Calculated properties

r²SCAN+rVV10 predicts that zinc-blende SnS has a density ρ of 3.741 g/cm^3, an avg. NN distance r_NN of 2.791 Å, an a-axis lattice constant of 6.445 Å and a minimum pair distance r_min around Sn sites of 2.791 Å. In experiments on SnS (orthorhombic, Pnma), the density is 5.22 g/cm³ (298 K).